{"compound": "first intermediate in the aqueous cleavage of the Hf-O bond of Hf(OH)3-OAl(OH)2(H2O) (a cluster model of doped or mixed HfO2) by H2O2 (keeping its O-O bond)", "system": "3 further explicit waters, etchant at 1 mol/L, a path on which the metal first binds the new group; at this point: with the bond whole and a new group other than water on the metal", "method": "ωB97M-V/SMD//B3LYP-D4", "Wiberg index of the scissile Hf–O bond to the leaving group": 0.41, "IAO net charge q(Hf) of the central atom [e]": 1.75, "leaving-oxygen IAO charge [e]": -0.86}
{"compound": "amorphous Al2O3 with 7.2 OH per nm²", "system": "MoCl5 adsorbed on a full inhibitor layer of pivalic acid (bound by tBuCOOH + OH* → C5H9O2* + H2O; 3.6 per nm²), less one molecule per cell,, 1.11 nm² cell", "method": "transition-state theory on HSE06-D3(BJ)//r²SCAN+rVV10", "remark": "not checked against measurements; one patch of a glass that a learned potential made; the slab has a lower form; with estimated vibrations", "activation energy for molecular desorption from the Arrhenius equation at 400 °C [eV]": 0.80, "log10(k_des/s⁻¹) for molecular desorption at 250 °C": 8.8, "log10(k_des/s⁻¹) for molecular desorption at 400 °C": 10.5, "log10(k_des/s⁻¹) for molecular desorption at 550 °C": 11.6}
{"compound": "the reaction TiI4* + Si* → TiI3* + SiI* on Si-terminated TiSi(210) (axes b < c < a)", "method": "harmonic transition-state theory on RPBE//rev-vdW-DF2", "log10 of the forward rate constant in s⁻¹ at 200 °C, per site at unit coverages": 8.7, "log10 of the forward rate constant in s⁻¹ at 300 °C, per site at unit coverages": 9.3, "log10 of the forward rate constant in s⁻¹ at 400 °C, per site at unit coverages": 9.7, "300 °C reverse rate constant per site at unit coverages, log10(k/s⁻¹)": 7.7}
{"compound": "[In(NH₃)(OH)(H₂O)₄]²⁺ complex in water", "system": "singlet state, octahedral geometry", "method": "ωB97M-V/SMD//B3LYP-D4 with no outer waters", "In–N(NH₃) WBI": 0.39, "Wiberg bond order of the In–hydroxide bond": 0.60, "In–O_w Wiberg bond index (min)": 0.27, "maximum indium–water bond order (Wiberg)": 0.28}
{"compound": "the gas-phase dissociation RhF(CO)3 → RhF(CO)2 + CO", "method": "ωB97M-V//ωB97X-D3(BJ)", "remark": "not checked against measurements", "bond dissociation energy at 0 K [eV]": 1.19}
{"compound": "Si(001)-(2×1) with no spectator adsorbates around the reaction site", "system": "reaction Cl* + H* → HCl(g) (recombinative desorption) at facing atoms of two dimer rows (Si-Cl and Si-H), 2.36 nm² simulation cell", "method": "transition-state theory on rev-vdW-DF2//r²SCAN+rVV10", "remark": "r2SCAN+rVV10 missed its lab check on barriers; a spin crossing wasn't calculated; a state with two lone dangling bonds may have a lower, spin-polarized form; the products lie above the transition state", "log10(k/s⁻¹) at 400 °C": 0.2, "log10(k/s⁻¹) at 600 °C": 3.3, "log10(k/s⁻¹) at 800 °C": 5.3, "log10(k/s⁻¹) at 1000 °C": 6.6}
{"compound": "rock-salt MgO with 4 Be for Mg in 16 formula units", "system": "one quasi-random cell, (001) film clamped to the lattice of NbN, space group P1, pseudocubic axes a ≤ b", "method": "LDA", "remark": "not checked against measurements; the rock-salt cell is far from its ideal form", "lattice parameter a [Å]": 4.348, "cell length b [Å]": 4.350, "unit cell parameter c [Å]": 3.888, "formula-unit volume [Å³]": 18.38, "max. cell-angle deviation from 90° [degrees]": 1.3}
{"compound": "reactant complex of the gas-phase abstraction Ru(C2H5)Cp(CO)2 + H → Ru(C2H4)Cp(CO)2 + H2", "system": "doublet spin state", "method": "PW6B95-D3(BJ)//ωB97X-D3(BJ)", "remark": "not checked against measurements", "H(298 K) − ΣH(free reactants, 298 K) [kJ/mol]": -1.1}
{"compound": "free-standing (100)-cut slab of CaF₂-type CeO₂ (Fm-3m) containing 6 cation planes", "system": "adsorbate density 4 H₂O/29 Å² on each face", "method": "one-shot HSE06 on r²SCAN+rVV10 orbitals and geometries", "remark": "the same calculation in r2SCAN+rVV10 missed its lab check", "γ_surf (mean of both faces, relative to the crystal and free H2O at 0 K) [J/m^2]": -0.53, "ΔE per adsorbed H₂O with respect to the clean film (negative when adsorption is favored) [eV]": -0.937}
{"compound": "beta-Si3N4", "space_group": "P63/m", "system": "C on N's site next to C on Si's site, charge +2, C1 but nearly Cs symmetry, local vibrational mode: the 2nd highest of 3", "method": "r²SCAN", "mode kinetic energy fraction on the defect C with the shorter nearest-neighbor C–N distance": 0.61, "kinetic energy distribution (KED) fraction for the more strongly contributing of 2 N atoms located 1.37 Å from the defect C": 0.16, "proportion of the vibrational mode's kinetic energy carried by an N neighbour 1.37 Å away from the C of the defect (lesser share of 2 such neighbours)": 0.15, "polar angle θ of the displacement relative to c (defect C with the smaller minimum C–N distance) [degrees]": 0}
{"compound": "Rh atom inserted into amorphous Ni₅₀Ta₅₀", "system": "atom relaxed after insertion at the largest voids, unweighted mean over sites", "method": "r²SCAN", "remark": "not checked against measurements; a learned potential made the glass", "formation energy with μ_Rh = E(bulk Rh) [eV]": -0.55}
{"compound": "cubic Y₂O₃", "space_group": "Ia3̄", "system": "pair made of an O-site vacancy and an O-site vacancy, charge +1, spin 1/2, about C2 symmetry, nucleus: O with 4 Y at 2.18 to 2.35 Å, 5.45 Å from the atom with the most spin, mean of 2 alike", "method": "HSE06", "isotropic hyperfine interaction with the oxygen-17 nucleus [MHz]": -6.04, "¹⁷O anisotropic HFCC A_aniso (A∥ = A_iso + 2A_aniso) [MHz]": -0.93, "¹⁷O quadrupolar coupling constant C_Q [MHz]": -0.73, "asymmetry parameter of the electric-field-gradient (EFG) tensor": 0.48, "N↑ − N↓ in the atom's Voronoi cell [electrons]": 0.006, "s-projected spin magnetization within the atom's PAW sphere [electrons]": 0.001}